Simulation summary

ScGd3O (Pm-3m) | r2SCAN meta-GGA | largest atomic moment: 7.12 μB | magnetisation: 0.00 T | size of the spin polarisation at Fermi level: 0.00 % | lead of parallel spins over the best other order: -4 meV per magnetic atom
Mn2TiO6 (Cm) | r2SCAN+U (remark: the magnetic order is undecided) | largest atomic moment: 2.64 μB | magnetisation: 0.51 T | lead of parallel spins over the best other order: -8 meV per magnetic atom
TiZr4Si3 (I4/mcm) | r2SCAN meta-GGA (remark: the magnetic order is undecided) | largest atomic moment: 0.90 μB | magnetisation: 0.20 T | size of the spin polarisation at Fermi level: 39 % | lead of parallel spins over the best other order: 1.7 meV per magnetic atom
WSi12As6 (P-1) | r2SCAN meta-GGA | largest atomic moment: 1.64 μB | magnetisation: 0.00 T | size of the spin polarisation at Fermi level: 0.00 % | lead of parallel spins over the best other order: -5 meV per magnetic atom